Calculated properties

| compound | space group | functional | near-Fermi-level density of states (DOS, window half-width ≈ 0.4 eV) [states/eV per atom] |
|---|---|---|---|
| Pt-In compound Pt3In2 | P63/mmc | DFT-r2SCAN | 0.207 |